[r2SCAN] CdHg₂ZnS₄ (I4̄2m, tetragonal): calculated lowest direct bandgap = 0.764 eV
[LDA] NbMo₃Se₆Te₂ (P1, triclinic), Cl at the Se position (site 1 of 6), substitution level 1/12 (remark: doubtful: it includes the strain energy of another functional's geometry): substitution energy E_sub = 0.03 eV
[HSE06] MnFe₃Co (Cm, monoclinic): calculated energy gap = 0.00 eV
[r2SCAN] YbNi2B2C (I4/mmm), Fe substituting for Ni, 10% Fe (remark: doubtful: the average over energy may be far from the value at the Fermi level itself, and can even change the other way): DOS near EF (about ±0.4 eV) = 1.671 states/eV per atom